Computed values

orthorhombic LaNbSn2 (No. 51) by r²SCAN → volume 27.3 Å³/atom
monoclinic Nb7Ge (No. 12) by r²SCAN → volume 17.6 Å³/atom
monoclinic Fe2ScSbS5 (No. 14) by r2SCAN+rVV10 → volume 19.2 Å³/atom
Na2FeIrO6 (P21/c) by r2SCAN+U → volume 10.9 Å³/atom
hexagonal Zr2Ge (No. 180) by r²SCAN → volume 20.1 Å³/atom
rhombohedral MoBO3 (No. 167) by HSE → volume 10.0 Å³/atom
hexagonal W3OsC4 (No. 187) by r²SCAN → volume 10.3 Å³/atom
BaWC2 (P4/nmm) by r2SCAN+rVV10 → volume 17.6 Å³/atom